Calculated properties

| crystal | space group | system | method | remark | result |
|---|---|---|---|---|---|
| BaSrHf2O6(001) | I-42m | top layer BaSrO2, then Hf2O4, from the bulk band edges | HSE06 hybrid DFT | - | ionization energy 4.82 eV |
| monoclinic arsenic selenide | P21/c | Se_i center | r2SCAN+rVV10 with HSE06 band edges | - | zero phonon line (electron capture at charge +2) 1.15 eV; relaxation energy (electron capture at charge +2) 0.34 eV; emission peak if radiative (electron capture at charge +2) 0.81 eV; emission width at 300 K (electron capture at charge +2) 0.31 eV |
| VP2 (vanadium diphosphide) | C2/m | (001) surface, top layer P, then V | r2SCAN meta-GGA | - | outer atoms move out from slab middle (P) -0.52 Å |
| Sn(SO3)2 (tin(IV) sulfite) | P21/c | Sn_i center | r2SCAN with HSE06 band edges | further charges may be stable | zero phonon line (electron capture at charge +3) 4.01 eV; relaxation energy (electron capture at charge +3) 1.07 eV; mean phonon energy (electron capture at charge +3) 58 meV; classical barrier to nonradiative capture (electron capture at charge +3) 2.02 eV; emission peak if radiative (electron capture at charge +3) 2.94 eV; emission width at 300 K (electron capture at charge +3) 0.65 eV |
| Sn0.125Zr0.875O2 | P21/c | random alloy | r2SCAN meta-GGA | - | mean nearest neighbour distances (Zr–O) 2.17 Å; mean nearest neighbour distances (Sn–O) 2.17 Å |
| alpha-magnesium pyrovanadate | - | vanadium antisite on the Mg site, 4e Wyckoff site, (x, y, z) = (0.15, 0.12, 0.46) | r2SCAN with HSE06 band edges | - | unpaired electrons (charge +3) 0.00; unpaired electrons (charge +2) 1; unpaired electrons (charge +1) 2; unpaired electrons (charge 0) 3; unpaired electrons (charge -2) 3 |
| ordered Mg0.75Zn0.25Te | P-43m | Ho_Zn center | r2SCAN+rVV10 with HSE06 band edges | - | unpaired electrons outside 4f shells (charge +1) 0.00; unpaired electrons outside 4f shells (charge 0) 1 |
| CaLa5In3 | P-62m | (10-11) surface, ending in half a plane of LaIn over La | r2SCAN meta-GGA | - | work function 2.94 eV |
| Ca2Ni7 | R-3m | (0001) surface, ending in half a plane of Ni over Ca | r2SCAN meta-GGA | - | tensile surface stress averaged over directions 2.7 N/m |
| SbSe2(111) | C2/m | top layer Se, then Se and Sb, from the bulk band edges | r2SCAN+rVV10 | - | electron affinity 4.47 eV |
| InGaN2 | I-42d | (110) surface, ending in N over InGa | r2SCAN meta-GGA | - | surface energy 1.72 J/m² |
| t-hafnia | - | Hf_i center | r2SCAN with HSE06 band edges | further charges may be stable | emission width at 300 K (hole capture at charge +3) 0.58 eV |
| AgFe2Mo3O12(010) | P-1 | top layer O, then O and AgO, from the bulk band edges | r2SCAN+U | - | ionization energy 5.55 eV |
| GaN (gallium nitride) | - | vacancy-mediated Si diffusion on the Ga sublattice, doubly negative | HSE06 hybrid DFT | this method missed its lab check | migration barrier (within the (0 0 1) plane) 3.59 eV |
| Ru0.031Sr0.969O | Fm-3m | random alloy | r2SCAN meta-GGA | - | volume 16.9 Å³ per atom |
| InGeTe3 | R-3 | (10-17) surface, ending in Te over Te (out of GeTe), Ge (out of GeTe), In, Te and Te | r2SCAN+rVV10 | - | outer atoms move out from slab middle (Te) -0.15 Å |